Relaxed structures from a DFT study of the solute Bi on the (110) surface of Mo (Im-3m); unreconstructed, with the step along [1-11], on the vicinal (5 4 -1) surface with terraces 11.5 Å wide, one Bi per 8.1 Å of step

They can include metastable forms, forms that only their symmetry keeps from distorting, and reference structures, such as a clean host or a free molecule. Many lattices were held, and may come from another functional.

A slab (1 Bi and 68 Mo atoms), relaxed in PBEsol with the first 33 atoms held:
69
Lattice="8.1268 0 0 0 11.7039 0 0 0 24.6" pbc="T T F"
Mo 0.903 7.524 5.491
Mo 3.612 7.524 5.491
Mo 6.321 7.524 5.491
Mo 1.806 10.032 5.973
Mo 4.515 10.032 5.973
Mo 7.224 10.032 5.973
Mo 0 0.836 6.456
Mo 2.709 0.836 6.456
Mo 5.418 0.836 6.456
Mo 0.903 3.344 6.939
Mo 3.612 3.344 6.939
Mo 6.321 3.344 6.939
Mo 1.806 5.852 7.421
Mo 4.515 5.852 7.421
Mo 7.224 5.852 7.421
Mo 0 8.36 7.904
Mo 2.709 8.36 7.904
Mo 5.418 8.36 7.904
Mo 0.903 10.868 8.387
Mo 3.612 10.868 8.387
Mo 6.321 10.868 8.387
Mo 1.806 1.672 8.869
Mo 4.515 1.672 8.869
Mo 7.224 1.672 8.869
Mo 0 4.18 9.352
Mo 2.709 4.18 9.352
Mo 5.418 4.18 9.352
Mo 0.903 6.688 9.835
Mo 3.612 6.688 9.835
Mo 6.321 6.688 9.835
Mo 1.806 9.196 10.317
Mo 4.515 9.196 10.317
Mo 7.224 9.196 10.317
Mo 0.002 0.001 10.796
Mo 2.708 0.008 10.793
Mo 5.416 0 10.788
Mo 0.89 2.526 11.259
Mo 3.591 2.519 11.261
Mo 6.311 2.509 11.267
Mo 4.484 5.048 11.782
Mo 7.19 5.042 11.783
Mo 1.772 5.05 11.783
Mo 2.665 7.549 12.28
Mo 5.371 7.54 12.258
Mo 8.081 7.541 12.271
Mo 0.893 10.043 12.739
Mo 3.6 10.04 12.718
Mo 6.323 10.042 12.739
Mo 1.797 0.837 13.207
Mo 4.514 0.836 13.197
Mo 7.223 0.831 13.212
Mo 5.394 3.338 13.685
Mo 2.691 3.372 13.683
Mo 8.11 3.36 13.685
Mo 0.902 5.874 14.21
Mo 3.61 5.888 14.218
Mo 6.324 5.864 14.206
Mo 7.183 8.315 14.548
Mo 1.824 8.379 14.583
Mo 4.504 8.371 14.571
Mo 5.326 10.861 15.039
Mo 2.766 10.946 15.054
Mo 1.006 1.749 15.506
Mo 3.651 1.673 15.523
Mo 6.348 1.651 15.511
Bi 8.112 10.75 15.825
Mo 1.805 4.138 15.943
Mo 4.542 4.082 15.904
Mo 7.241 4.09 15.912

A slab (1 Bi and 68 Mo atoms), relaxed in PBEsol with the first 33 atoms held:
69
Lattice="8.1268 0 0 0 11.7039 0 0 0 24.6" pbc="T T F"
Mo 0.903 7.524 5.491
Mo 3.612 7.524 5.491
Mo 6.321 7.524 5.491
Mo 1.806 10.032 5.973
Mo 4.515 10.032 5.973
Mo 7.224 10.032 5.973
Mo 0 0.836 6.456
Mo 2.709 0.836 6.456
Mo 5.418 0.836 6.456
Mo 0.903 3.344 6.939
Mo 3.612 3.344 6.939
Mo 6.321 3.344 6.939
Mo 1.806 5.852 7.421
Mo 4.515 5.852 7.421
Mo 7.224 5.852 7.421
Mo 0 8.36 7.904
Mo 2.709 8.36 7.904
Mo 5.418 8.36 7.904
Mo 0.903 10.868 8.387
Mo 3.612 10.868 8.387
Mo 6.321 10.868 8.387
Mo 1.806 1.672 8.869
Mo 4.515 1.672 8.869
Mo 7.224 1.672 8.869
Mo 0 4.18 9.352
Mo 2.709 4.18 9.352
Mo 5.418 4.18 9.352
Mo 0.903 6.688 9.835
Mo 3.612 6.688 9.835
Mo 6.321 6.688 9.835
Mo 1.806 9.196 10.317
Mo 4.515 9.196 10.317
Mo 7.224 9.196 10.317
Mo 0.004 0.012 10.791
Mo 2.709 0.008 10.783
Mo 5.426 0.004 10.79
Mo 0.882 2.539 11.259
Mo 3.595 2.523 11.256
Mo 6.301 2.533 11.258
Mo 4.469 5.05 11.794
Mo 1.762 5.056 11.789
Mo 7.19 5.055 11.803
Mo 2.666 7.531 12.272
Mo 5.387 7.538 12.271
Mo 8.1 7.531 12.283
Mo 3.611 10.036 12.707
Mo 6.309 10.043 12.698
Mo 0.895 10.051 12.721
Mo 1.813 0.84 13.199
Mo 4.519 0.835 13.188
Mo 7.23 0.861 13.206
Mo 2.668 3.367 13.666
Mo 5.382 3.351 13.677
Mo 8.097 3.378 13.693
Mo 3.575 5.88 14.22
Mo 6.272 5.87 14.227
Mo 4.518 8.375 14.579
Mo 7.207 8.393 14.562
Mo 1.895 8.483 14.586
Mo 0.01 10.908 15.026
Mo 5.418 10.884 15.006
Mo 2.698 10.879 15.056
Mo 3.649 1.647 15.512
Mo 6.337 1.623 15.521
Mo 0.958 1.661 15.529
Mo 4.478 4.041 15.944
Mo 7.159 4.044 15.883
Mo 1.916 3.964 15.97
Bi 0.606 6.441 15.979

A slab (1 Bi and 68 Mo atoms), relaxed in PBEsol with the first 33 atoms held:
69
Lattice="8.1268 0 0 0 11.7039 0 0 0 24.6" pbc="T T F"
Mo 0.903 7.524 5.491
Mo 3.612 7.524 5.491
Mo 6.321 7.524 5.491
Mo 1.806 10.032 5.973
Mo 4.515 10.032 5.973
Mo 7.224 10.032 5.973
Mo 0 0.836 6.456
Mo 2.709 0.836 6.456
Mo 5.418 0.836 6.456
Mo 0.903 3.344 6.939
Mo 3.612 3.344 6.939
Mo 6.321 3.344 6.939
Mo 1.806 5.852 7.421
Mo 4.515 5.852 7.421
Mo 7.224 5.852 7.421
Mo 0 8.36 7.904
Mo 2.709 8.36 7.904
Mo 5.418 8.36 7.904
Mo 0.903 10.868 8.387
Mo 3.612 10.868 8.387
Mo 6.321 10.868 8.387
Mo 1.806 1.672 8.869
Mo 4.515 1.672 8.869
Mo 7.224 1.672 8.869
Mo 0 4.18 9.352
Mo 2.709 4.18 9.352
Mo 5.418 4.18 9.352
Mo 0.903 6.688 9.835
Mo 3.612 6.688 9.835
Mo 6.321 6.688 9.835
Mo 1.806 9.196 10.317
Mo 4.515 9.196 10.317
Mo 7.224 9.196 10.317
Mo 2.705 0.008 10.8
Mo 5.407 0.009 10.792
Mo 8.124 0.003 10.791
Mo 0.882 2.524 11.264
Mo 3.584 2.532 11.278
Mo 6.294 2.528 11.268
Mo 1.768 5.049 11.789
Mo 4.474 5.054 11.793
Mo 7.187 5.051 11.775
Mo 2.672 7.538 12.273
Mo 5.37 7.538 12.272
Mo 8.092 7.549 12.261
Mo 0.888 10.033 12.729
Mo 3.599 10.038 12.731
Mo 6.307 10.036 12.737
Mo 1.79 0.836 13.213
Mo 4.496 0.845 13.222
Mo 7.211 0.824 13.202
Mo 2.691 3.354 13.696
Mo 5.404 3.353 13.672
Mo 8.119 3.355 13.675
Mo 0.877 5.882 14.196
Mo 3.598 5.853 14.235
Mo 6.319 5.882 14.196
Mo 1.811 8.378 14.575
Mo 4.528 8.379 14.57
Mo 7.235 8.372 14.58
Mo 2.698 10.89 15.036
Mo 5.397 10.902 15.062
Mo 8.118 10.879 15.064
Mo 0.873 1.623 15.484
Mo 3.605 1.702 15.526
Mo 6.325 1.662 15.486
Mo 4.677 4.113 15.906
Mo 7.274 4.079 15.874
Bi 1.939 4.288 16.548

A slab (1 Bi and 69 Mo atoms), relaxed in PBEsol with the first 33 atoms held:
70
Lattice="8.1268 0 0 0 11.7039 0 0 0 24.6" pbc="T T F"
Mo 0.903 7.524 5.491
Mo 3.612 7.524 5.491
Mo 6.321 7.524 5.491
Mo 1.806 10.032 5.973
Mo 4.515 10.032 5.973
Mo 7.224 10.032 5.973
Mo 0 0.836 6.456
Mo 2.709 0.836 6.456
Mo 5.418 0.836 6.456
Mo 0.903 3.344 6.939
Mo 3.612 3.344 6.939
Mo 6.321 3.344 6.939
Mo 1.806 5.852 7.421
Mo 4.515 5.852 7.421
Mo 7.224 5.852 7.421
Mo 0 8.36 7.904
Mo 2.709 8.36 7.904
Mo 5.418 8.36 7.904
Mo 0.903 10.868 8.387
Mo 3.612 10.868 8.387
Mo 6.321 10.868 8.387
Mo 1.806 1.672 8.869
Mo 4.515 1.672 8.869
Mo 7.224 1.672 8.869
Mo 0 4.18 9.352
Mo 2.709 4.18 9.352
Mo 5.418 4.18 9.352
Mo 0.903 6.688 9.835
Mo 3.612 6.688 9.835
Mo 6.321 6.688 9.835
Mo 1.806 9.196 10.317
Mo 4.515 9.196 10.317
Mo 7.224 9.196 10.317
Mo 2.706 0.006 10.795
Mo 5.412 0.004 10.798
Mo 8.122 0.003 10.798
Mo 0.883 2.529 11.265
Mo 3.589 2.526 11.267
Mo 6.3 2.525 11.265
Mo 4.487 5.039 11.76
Mo 1.768 5.051 11.795
Mo 7.196 5.055 11.8
Mo 5.381 7.548 12.274
Mo 2.671 7.552 12.265
Mo 8.095 7.554 12.275
Mo 3.595 10.034 12.74
Mo 6.297 10.029 12.74
Mo 0.878 10.06 12.712
Mo 1.799 0.83 13.215
Mo 4.511 0.839 13.215
Mo 7.214 0.842 13.211
Mo 2.675 3.343 13.688
Mo 8.098 3.348 13.696
Mo 5.39 3.363 13.69
Mo 3.644 5.854 14.138
Mo 6.343 5.881 14.214
Mo 0.901 5.9 14.277
Mo 1.808 8.414 14.598
Mo 4.53 8.364 14.641
Mo 7.218 8.375 14.583
Mo 8.119 10.901 15.043
Mo 2.707 10.887 15.064
Mo 5.393 10.897 15.051
Mo 0.897 1.628 15.531
Mo 3.622 1.707 15.513
Mo 6.322 1.69 15.525
Mo 1.774 4.075 15.919
Mo 7.206 4.101 15.937
Mo 4.541 4.171 15.947
Bi 2.753 6.713 16.744

A slab (1 Bi and 69 Mo atoms), relaxed in PBEsol with the first 33 atoms held:
70
Lattice="8.1268 0 0 0 11.7039 0 0 0 24.6" pbc="T T F"
Mo 0.903 7.524 5.491
Mo 3.612 7.524 5.491
Mo 6.321 7.524 5.491
Mo 1.806 10.032 5.973
Mo 4.515 10.032 5.973
Mo 7.224 10.032 5.973
Mo 0 0.836 6.456
Mo 2.709 0.836 6.456
Mo 5.418 0.836 6.456
Mo 0.903 3.344 6.939
Mo 3.612 3.344 6.939
Mo 6.321 3.344 6.939
Mo 1.806 5.852 7.421
Mo 4.515 5.852 7.421
Mo 7.224 5.852 7.421
Mo 0 8.36 7.904
Mo 2.709 8.36 7.904
Mo 5.418 8.36 7.904
Mo 0.903 10.868 8.387
Mo 3.612 10.868 8.387
Mo 6.321 10.868 8.387
Mo 1.806 1.672 8.869
Mo 4.515 1.672 8.869
Mo 7.224 1.672 8.869
Mo 0 4.18 9.352
Mo 2.709 4.18 9.352
Mo 5.418 4.18 9.352
Mo 0.903 6.688 9.835
Mo 3.612 6.688 9.835
Mo 6.321 6.688 9.835
Mo 1.806 9.196 10.317
Mo 4.515 9.196 10.317
Mo 7.224 9.196 10.317
Mo 0.002 0.001 10.798
Mo 2.709 0.002 10.798
Mo 5.413 0 10.792
Mo 0.887 2.529 11.258
Mo 3.592 2.526 11.26
Mo 6.304 2.521 11.262
Mo 1.774 5.05 11.784
Mo 4.486 5.046 11.787
Mo 7.189 5.053 11.786
Mo 2.689 7.533 12.242
Mo 8.096 7.55 12.28
Mo 5.395 7.551 12.278
Mo 0.896 10.039 12.73
Mo 3.598 10.031 12.741
Mo 6.311 10.044 12.739
Mo 1.8 0.844 13.219
Mo 4.503 0.83 13.216
Mo 7.206 0.864 13.186
Mo 2.681 3.354 13.688
Mo 5.383 3.362 13.688
Mo 8.095 3.362 13.693
Mo 0.912 5.875 14.208
Mo 3.621 5.885 14.209
Mo 6.339 5.885 14.224
Mo 1.857 8.33 14.576
Mo 4.543 8.39 14.583
Mo 7.254 8.377 14.642
Mo 2.692 10.885 15.128
Mo 5.388 10.885 15.063
Mo 8.073 10.955 15.061
Mo 0.942 1.684 15.529
Mo 3.616 1.664 15.516
Mo 6.347 1.67 15.494
Mo 1.815 4.117 15.909
Mo 4.532 4.119 15.907
Mo 7.224 4.111 15.922
Bi 0.912 9.272 17.042
